Relaxed structures from a DFT study of an O vacancy near the interface of orthorhombic HfO2(100) on amorphous Al2O3

They can include metastable forms and reference structures, such as a clean host or a free molecule. Learned potentials proposed many of the starting structures, and made any amorphous part.

A periodic cell (Al108Hf100O361), relaxed in HSE06:
569
Lattice="11.312 11.2991 0 -11.2096 11.2991 0 0 0 24.4026" pbc="T T T"
O -4.111 15.243 0.025
O 7.142 15.263 0.038
O -7.655 8.167 0.098
O 3.61 8.152 0.11
O -3.818 8.727 0.13
O 7.488 8.672 0.112
O -6.762 10.739 0.081
O 4.491 10.74 0.089
O -5.014 12.879 0.091
O 6.233 12.9 0.09
O 1.371 3.412 0.156
O -2.675 6.119 0.157
O 1.449 14.704 0.169
O -6.526 15.772 0.237
O 4.732 15.788 0.233
O -2.616 17.4 0.164
O -1.224 10.06 0.361
O 10.054 10.056 0.376
O -0.171 6.472 0.53
O -9.428 10.974 0.515
O 1.816 10.96 0.525
O -2.233 13.491 0.502
O 9.008 13.494 0.502
O -0.114 17.769 0.524
Hf -4.846 11.041 0.926
Hf 6.398 11.073 0.936
Hf 4.182 17.68 1.047
Hf -2.432 4.254 1.136
Hf 4.138 6.369 1.051
Hf -9.315 12.975 1.121
Hf 1.959 12.957 1.12
Hf -2.377 15.542 1.132
Hf -0.204 8.345 1.208
Hf -0.149 19.634 1.209
Hf 1.066 5.077 1.415
Hf 1.121 16.369 1.413
Hf -3.741 7.213 1.493
Hf -8.013 9.704 1.458
Hf 3.246 9.699 1.455
Hf -1.361 11.93 1.544
Hf 9.892 11.927 1.548
Hf -5.682 14.32 1.454
Hf 5.573 14.338 1.458
Hf -3.682 18.497 1.499
O -7.446 13.104 1.807
O 3.82 13.11 1.82
O -3.108 10.917 1.969
O 8.145 10.909 1.965
O -0.661 4.043 2.078
O 1.54 8.559 2.066
O -0.608 15.344 2.081
O 1.592 19.869 2.067
O -5.354 6.171 2.222
O 5.907 6.166 2.227
O -1.833 7.915 2.4
O -6.169 10.181 2.447
O -1.778 19.209 2.405
O 0.435 1.152 2.483
O 2.804 5.634 2.515
O 5.09 10.185 2.454
O 0.488 12.455 2.482
O -3.912 14.707 2.545
O 7.349 14.714 2.547
O 2.855 16.936 2.511
O -7.403 7.973 2.711
O 3.859 7.972 2.717
O -5.162 12.507 2.683
O 6.101 12.514 2.682
O 1.633 3.39 2.759
O -2.921 5.662 2.774
O -0.701 10.234 2.83
O 1.683 14.694 2.769
O -2.868 16.951 2.78
O -0.66 21.541 2.841
O 0.405 6.361 3.125
O -4.164 8.521 3.114
O 7.095 8.516 3.112
O -8.599 10.884 3.133
O 2.662 10.889 3.13
O 0.455 17.667 3.12
O -1.828 13.06 3.221
O 9.43 13.062 3.22
O -6.325 15.227 3.22
O 4.935 15.236 3.223
Hf -2.469 9.627 3.684
Hf 8.784 9.625 3.686
Hf -6.868 11.934 3.703
Hf 4.393 11.935 3.705
Hf -0.147 2.888 3.761
Hf -4.679 5.115 3.84
Hf 2.121 7.401 3.77
Hf -0.094 14.187 3.763
Hf -4.63 16.407 3.842
Hf 2.171 18.701 3.769
Hf 3.07 4.071 4.102
Hf -1.406 6.341 4.066
Hf -5.94 8.616 4.078
Hf 5.32 8.616 4.08
Hf -10.444 10.853 4.095
Hf 0.819 10.855 4.094
Hf -3.673 13.129 4.065
Hf 7.587 13.134 4.068
Hf 3.12 15.371 4.105
Hf -1.355 17.639 4.067
O 0.958 8.819 4.649
O -3.556 11.064 4.626
O 7.704 11.066 4.627
O -8.035 13.308 4.621
O 3.228 13.309 4.626
O -1.291 4.314 4.663
O -5.825 6.58 4.696
O 5.439 6.578 4.699
O -1.236 15.613 4.668
O 1.007 20.117 4.65
O 0.16 1.292 5.113
O 2.417 5.816 5.116
O -2.069 8.084 5.069
O -6.576 10.362 5.098
O 4.685 10.362 5.102
O 0.213 12.59 5.114
O 2.465 17.117 5.113
O -2.02 19.382 5.072
O -4.292 14.83 5.171
O 6.967 14.834 5.169
O -5.424 12.594 5.344
O 5.837 12.596 5.345
O 1.31 3.541 5.378
O -3.194 5.813 5.355
O -7.711 8.094 5.354
O 3.552 8.092 5.357
O -0.924 10.336 5.401
O 10.337 10.335 5.408
O 1.362 14.839 5.385
O -3.143 17.109 5.359
O -0.186 6.552 5.815
O -4.67 8.825 5.806
O 6.593 8.826 5.808
O -9.178 11.052 5.835
O 2.084 11.051 5.835
O -2.409 13.324 5.827
O 8.851 13.325 5.826
O -6.888 15.581 5.841
O 4.371 15.584 5.844
O -0.135 17.85 5.817
Hf -2.55 4.072 6.39
Hf 4.213 6.339 6.387
Hf -0.294 8.6 6.375
Hf -4.773 10.859 6.367
Hf 6.487 10.859 6.368
Hf -9.264 13.084 6.381
Hf 1.997 13.084 6.384
Hf -2.498 15.369 6.392
Hf 4.262 17.64 6.386
Hf -0.245 19.898 6.378
Hf 0.962 5.123 6.712
Hf -3.526 7.391 6.7
Hf -8.011 9.655 6.727
Hf 3.252 9.655 6.729
Hf -1.268 11.911 6.709
Hf 9.992 11.911 6.709
Hf -5.734 14.157 6.731
Hf 5.524 14.159 6.731
Hf 1.011 16.421 6.715
Hf -3.476 18.688 6.703
O -5.208 6.232 7.248
O -0.726 3.962 7.293
O 6.054 6.229 7.253
O 1.529 8.543 7.289
O -2.975 10.77 7.299
O 8.284 10.772 7.302
O -7.442 12.997 7.289
O 3.818 12.999 7.295
O -0.676 15.261 7.299
O 1.579 19.843 7.29
O 0.467 1.114 7.715
O 2.734 5.645 7.696
O -1.759 7.925 7.741
O 0.518 12.413 7.717
O 7.294 14.701 7.743
O 2.782 16.946 7.694
O -1.708 19.223 7.745
O -6.216 10.166 7.774
O 5.046 10.166 7.777
O -3.964 14.7 7.752
O 1.613 3.373 8.021
O -2.839 5.645 7.958
O -7.369 7.916 7.97
O 3.893 7.916 7.973
O -0.641 10.157 7.996
O -5.081 12.438 8.005
O 6.178 12.439 8.007
O 1.664 14.671 8.028
O -2.788 16.943 7.965
O -0.592 21.456 7.999
O 0.395 6.257 8.446
O -4.099 8.473 8.451
O 7.161 8.473 8.453
O -8.563 10.751 8.494
O 2.699 10.753 8.494
O -1.831 13.045 8.478
O 9.43 13.048 8.476
O -6.311 15.255 8.481
O 4.948 15.256 8.482
O 0.444 17.555 8.451
Hf -0.189 2.845 9.017
Hf -4.654 5.128 8.985
Hf 2.123 7.351 8.981
Hf -2.429 9.668 9.046
Hf 8.829 9.668 9.049
Hf -6.831 11.867 9.019
Hf 4.431 11.867 9.023
Hf -0.138 14.142 9.021
Hf -4.603 16.426 8.991
Hf 2.173 18.649 8.98
Hf 3.095 3.989 9.347
Hf -1.411 6.357 9.333
Hf -10.429 10.761 9.283
Hf 0.833 10.762 9.283
Hf -1.361 17.655 9.339
Hf -5.888 8.533 9.383
Hf 5.373 8.535 9.387
Hf -3.632 13.13 9.406
Hf 7.629 13.129 9.403
Hf 3.146 15.286 9.35
O -5.91 6.494 9.814
O 5.354 6.495 9.818
O 0.94 8.757 9.906
O -8.023 13.247 9.915
O 3.243 13.248 9.924
O 0.989 20.055 9.909
O -1.232 4.331 9.978
O -3.569 11.105 9.957
O 7.69 11.104 9.959
O -1.179 15.629 9.987
O 2.441 5.716 10.221
O 2.493 17.014 10.22
O 0.196 1.189 10.277
O 0.247 12.488 10.28
O -4.232 14.868 10.344
O 7.04 14.871 10.326
O -1.997 8.085 10.389
O -1.947 19.384 10.396
O -3.231 5.853 10.512
O -6.534 10.297 10.482
O 4.728 10.298 10.484
O -3.179 17.148 10.521
O -7.749 8.029 10.629
O 3.515 8.029 10.633
O -0.987 10.381 10.595
O 10.274 10.381 10.597
O 1.304 3.461 10.688
O -5.492 12.626 10.678
O 5.769 12.628 10.686
O 1.356 14.759 10.693
O -4.53 8.846 11.001
O 6.731 8.845 11.005
O 8.896 13.313 11.15
O -0.192 6.582 11.168
O -9.165 10.879 11.175
O 2.097 10.878 11.176
O -2.366 13.312 11.155
O -6.875 15.522 11.208
O 4.384 15.519 11.217
O -0.146 17.878 11.178
Hf -9.339 12.855 11.489
Hf 1.92 12.852 11.493
Hf -2.672 4.134 11.621
Hf 4.085 6.256 11.601
Hf -0.247 8.705 11.621
Hf -2.616 15.434 11.63
Hf 4.131 17.554 11.599
Hf -0.198 20.004 11.623
Hf -4.77 10.809 11.672
Hf 6.49 10.808 11.678
Hf 0.797 5.027 11.876
Hf -3.422 7.377 11.934
Hf 0.844 16.32 11.883
Hf -3.37 18.676 11.944
Hf -7.884 9.505 12.085
Hf 3.377 9.506 12.093
Hf -1.24 11.899 12.148
Hf 10.021 11.903 12.142
Hf -5.884 14.028 12.182
Hf 5.358 14.017 12.195
O -5.383 6.781 12.327
O 5.883 6.775 12.336
O -0.86 4.087 12.628
O -0.81 15.379 12.644
O 2.361 5.894 12.706
O -2.87 10.622 12.671
O 8.393 10.631 12.672
O 3.443 13.247 12.739
O -7.807 13.26 12.72
O 2.405 17.195 12.708
O 1.492 8.494 12.761
O 1.539 19.795 12.765
O 0.397 1.621 12.898
O 0.45 12.917 12.901
O -4.117 14.677 12.95
O 7.131 14.672 12.934
O -2.965 5.673 13.065
O -1.623 8.044 13.085
O -0.201 10.299 13.079
O -2.906 16.975 13.079
O -1.568 19.352 13.101
O -0.154 21.601 13.081
O -6.071 9.773 13.157
O 5.189 9.776 13.16
O -5.114 12.219 13.169
O 6.143 12.215 13.179
O -7.463 7.683 13.39
O 3.806 7.679 13.397
O -3.9 8.196 13.818
O 7.359 8.219 13.81
O -1.868 1.937 13.886
Al -0.335 2.952 13.915
O 1.362 3.855 13.864
Al -5.66 7.749 13.867
Al 5.609 7.749 13.876
O -8.41 10.403 13.869
O 2.851 10.397 13.878
O -1.809 13.225 13.893
Al -0.277 14.241 13.93
O 1.412 15.155 13.871
Al 2.103 7.131 14.015
Al -2.621 9.461 14.049
Al 8.643 9.472 14.048
Al 2.15 18.429 14.02
Al 2.881 2.881 14.145
O 4.447 15.047 14.125
O -6.802 15.068 14.105
Al 1.182 9.873 14.171
Al 2.917 14.161 14.167
Al 1.235 21.175 14.161
Al -3.305 14.004 14.341
Al 7.938 14.002 14.329
O 0.317 6.334 14.42
O 0.362 17.634 14.439
Al -3.608 5.714 14.705
Al -1.121 7.314 14.693
Al -3.541 16.994 14.726
Al -1.07 18.624 14.71
O -5.36 6.044 14.774
O 5.919 6.043 14.788
Al -4.835 11.627 14.793
Al 6.417 11.622 14.805
Al -7.066 9.912 14.968
Al 4.19 9.907 14.986
Al 4.463 5.133 15.178
O -3.52 10.5 15.229
O 7.753 10.512 15.237
Al 4.506 16.425 15.179
O 2.75 5.782 15.329
O 1.578 8.384 15.263
O 2.8 17.087 15.33
O 1.623 19.692 15.267
O -3.205 4.116 15.383
Al 0.971 4.934 15.368
O -1.26 9.002 15.351
O -3.12 15.402 15.413
Al 1.019 16.228 15.379
O -1.211 20.32 15.374
O -6.032 8.481 15.459
O 5.241 8.481 15.468
O -4.241 13.101 15.469
O 7.009 13.103 15.47
O -8.889 13.412 15.521
O 2.325 13.408 15.541
O -0.492 3.844 15.554
O -10.493 10.945 15.6
O 0.756 10.932 15.609
O -0.43 15.119 15.577
O -2.363 6.554 15.703
O -2.323 17.877 15.71
O -6.217 11.284 15.762
O 5.04 11.281 15.779
O -8.045 9.924 16.494
O 3.218 9.904 16.508
Al -9.541 12.193 16.474
Al 1.653 12.203 16.508
Al -1.926 3.985 16.616
Al -0.31 9.919 16.554
Al -0.235 21.231 16.557
Al -1.85 15.224 16.667
O 4.421 4.855 16.93
Al 2.193 8.606 16.923
Al -3.116 10.255 16.931
Al 8.178 10.26 16.931
O 4.472 16.153 16.933
Al 2.256 19.916 16.92
Al -5.179 8.097 16.961
Al 6.089 8.104 16.976
O -2.212 2.323 17.232
O 1.151 5.211 17.192
Al -3.916 13.275 17.163
Al 7.349 13.282 17.159
O 1.209 16.52 17.199
O -3.445 8.576 17.282
O 7.822 8.588 17.299
O -2.175 13.583 17.313
Al 2.903 5.635 17.447
O -4.643 6.421 17.401
O -1.518 10.828 17.402
O 9.779 10.861 17.425
O -4.588 17.718 17.423
Al -6.914 10.957 17.45
Al 4.315 10.97 17.467
Al 2.962 16.948 17.452
Al -2.739 6.849 17.633
Al -2.679 18.147 17.629
O 0.491 1.354 17.738
O 3.076 7.353 17.746
O -4.003 11.582 17.719
O 7.334 11.596 17.739
O 3.149 18.669 17.735
O 0.705 9.138 17.784
O -8.385 11.979 17.814
O 2.819 11.957 17.83
O 0.468 12.637 17.769
O 0.779 20.471 17.796
O -5.924 9.388 17.881
O 5.324 9.384 17.899
O -4.804 14.491 17.897
O 6.474 14.501 17.899
Al -5.31 16.125 17.904
Al 5.961 16.133 17.893
O -2.304 5.056 17.963
O -2.21 16.358 17.97
Al -1.185 1.211 18.157
O -0.981 7.13 18.237
O -0.922 18.46 18.221
Al -1.198 12.42 18.305
Al 0.209 5.832 18.569
Al 0.256 17.153 18.561
O -6.22 11.526 19.04
O 5.087 11.595 18.98
Al -9.533 12.38 19.146
Al 1.679 12.405 19.155
O 3.077 5.321 19.27
Al 0.033 8.313 19.278
O 3.158 16.653 19.276
Al 0.095 19.624 19.277
Al -4.381 11.441 19.439
Al 6.916 11.403 19.447
O 1.27 18.3 19.446
O 1.201 6.98 19.469
Al -6.258 9.247 19.577
Al 4.977 9.19 19.583
O -1.127 2.092 19.732
O -3.313 6.785 19.704
Al 3.039 7.22 19.731
O 1.73 14.165 19.717
O -5.427 16.2 19.669
O 5.877 16.237 19.656
O -3.264 18.08 19.709
Al 3.11 18.542 19.724
O 1.668 2.814 19.751
O -0.455 4.713 19.754
O 4.966 7.45 19.842
O -6.279 7.497 19.835
O -8.04 9.2 19.812
O 3.203 9.175 19.816
O -1.033 13.484 19.784
O -0.386 16.077 19.79
Al -2.261 5.128 19.937
O -2.368 11.533 19.861
O -10.674 11.218 20.038
O 0.537 11.157 19.971
O 8.769 11.458 20.046
Al -2.201 16.443 19.954
O -1.481 8.878 20.121
O -1.416 20.185 20.125
Al 3.046 3.867 20.224
Al 3.103 15.193 20.22
O -3.176 3.689 20.301
Al 6.271 6.418 20.325
Al -4.988 6.458 20.322
O -4.808 9.99 20.338
O 6.386 9.976 20.337
O -6.817 14.055 20.291
O 4.483 14.135 20.306
O -3.148 15.032 20.312
Al 0.064 3.175 20.386
Al -7.089 12.287 20.382
Al 4.483 12.384 20.422
O -4.362 12.924 20.352
O 6.814 12.924 20.351
Al 0.161 14.546 20.412
Al -5 14.622 20.447
Al 6.295 14.677 20.446
O 2.801 11.865 20.493
Al -1.034 10.555 20.636
Al -2.618 13.328 20.613
Al 8.601 13.259 20.624
Al -9.199 10.24 20.705
Al 2.052 10.219 20.725
Al 10.219 10.569 20.661
O 0.872 20.241 20.939
O 0.811 8.925 20.954
Al -2.397 7.673 21.127
Al -2.348 18.985 21.125
O -1.977 5.977 21.552
O -1.931 17.296 21.569
O 3.02 7.162 21.785
O 3.069 18.481 21.777
O 2.507 4.293 21.913
O -6.308 11.611 21.892
O 5.038 11.609 21.947
O 2.571 15.605 21.916
O -3.547 8.675 22.039
O 7.711 8.701 22.029
O 0.193 2.761 22.099
O -4.896 6.257 22.06
Al -5.002 10.313 22.071
Al 6.306 10.264 22.088
O 0.286 14.082 22.115
O -4.823 17.537 22.063
O -5.049 14.799 22.261
O 6.239 14.827 22.262
O 0.466 6.337 22.436
Al 0.276 8.092 22.39
O -8.517 10.118 22.386
O 2.768 10.078 22.402
O -1.027 10.556 22.385
O 10.266 10.551 22.405
O -2.498 13.378 22.389
O 8.744 13.367 22.394
O 0.519 17.656 22.427
Al 0.325 19.412 22.381
O -6.005 8.897 22.512
O 5.274 8.869 22.537
Al 2.126 5.893 22.632
Al 2.178 17.209 22.627
Al 3.576 8.533 22.787
Al -7.704 8.558 22.777
Al 1.766 2.997 22.892
O -1.43 7.975 22.889
Al 1.857 14.296 22.905
O -1.378 19.286 22.895
Al -4.723 7.785 23.089
Al 6.562 7.758 23.096
Al -7.588 11.468 23.119
Al 3.688 11.452 23.092
Al -1.244 6.003 23.282
O -3.875 10.865 23.34
Al -3.972 13.783 23.342
Al -1.184 17.307 23.287
Al -1.125 2.481 23.412
Al -2.462 9.571 23.368
Al 8.813 9.563 23.394
O 7.4 10.846 23.385
O -8.499 12.925 23.378
O 2.789 12.915 23.397
Al -1.052 13.786 23.405
Al 7.289 13.801 23.358
Al -5.188 16.262 23.383
Al 6.075 16.283 23.385
O -1.265 4.232 23.773
O 0.814 8.925 23.81
Al 0.253 10.662 23.783
O -1.194 15.534 23.776
O 0.88 20.222 23.811
Al 0.321 21.963 23.793
O -0.146 1.117 24.219
O -0.086 12.412 24.206
O -5.368 6.687 24.316
O 5.894 6.664 24.316
O 2.427 5.823 24.356
O 2.476 17.132 24.351
